First-principles data

uncoated GaN(10-10) substrate, ordered monolayer of the phosphonic acid C6H6F9O3P (R-PO(OH)2 → RPO3H* + H*, R = 1H,1H,2H,2H-perfluorohexyl, H* on a surface anion), 1-molecule cell, 2.03 molecules/nm²
functional: BEEF-vdW on rev-vdW-DF2 geometries
remark: not checked against measurements; protons moved, so the layer isn't quite the equation's product
reaction energy per molecule relative to the uncoated surface and gas-phase molecules (negative = favorable): -5.30 eV

diamond(111):H at full coverage (one H per topmost C atom), ordered monolayer of the alkyne C10H18 (C-H* + R-C≡CH → C-CH=CHR*, R = octyl), 1-molecule cell, 3.65 molecules/nm²
functional: optB88-vdW on rev-vdW-DF2 geometries
remark: not checked against measurements
reaction energy per molecule relative to the uncoated surface and gas-phase molecules (negative = favorable): -2.05 eV